r²SCAN on r²SCAN+rVV10 geometries gives an N atom (bonded to 2 C and Si, and to Si of the surface; one of 2 alike) of intact adsorbed SiH(NMe2)3 on clean (0001) surface of β-Si$_{3}$N$_{4}$ (surface coverage 0.67 nm⁻²) (remark: the surface is metastable, as it has a lower form; at best metastable, as a reacted form is lower) a Bader atomic charge q(N) in the electronic ground state of -1.61 e, a final-state Bader charge of N, including the core-hole charge of -1.39 e, a ΔN$_{Bader}$ of the adsorbate (core-hole state minus ground state, overestimates charge transfer) of 0.19 and a max–min spread in initial-state N 1s chemical shifts among like atoms of 0.09 eV.